{"formula": "Nb3Te2", "sg": "I4/mmm", "xc": "PBEsol + SOC", "phonon energy ħω below which 50% of the resistivity ρ(77 K) arises [meV]": 14}
{"formula": "Sm2Be2GeO7", "sg": "P-421m", "case": "calculated at 300 K", "xc": "r2SCAN", "phonon frequency at which cumulative κ_lat reaches 50% of the total [1/cm]": 52, "phonon frequency at which cumulative κ_lat reaches 90% of the total [1/cm]": 129}